Calculations on a Mn-for-Al substitution in CuAlTe2 in No. 122 (1 in 10) with r2SCAN+rVV10 (remark: doubtful: the moment doesn't fit the electron count, so bands are partly filled on this k-mesh) yield a net spin moment of the cell of 4.247 μB and a largest spin moment on one atom of 4.357 μB.
With r2SCAN, we obtain for a vanadium-for-Zn substitution (4-fold site) in Zn2Mo3O8 in No. 186 (1 in 4) (remark: doubtful: a label or description may not fit the structure that was computed) a net spin moment of the cell of 2.953 μB.
Calculations on a Re-for-Ti substitution in TiS2 in No. 141 (1 in 8) with r2SCANh (remark: doubtful) yield a net spin moment of the cell of 0.500 μB and a largest spin moment on one atom of 0.533 μB.
Calculations on Cd substituting for Li (site 3 of 3) in Li2NbO3 in C2/m (1 in 12) with LDA (remark: doubtful) yield a net spin moment of the cell of 0.004 μB and a largest spin moment on one atom of 0.001 μB.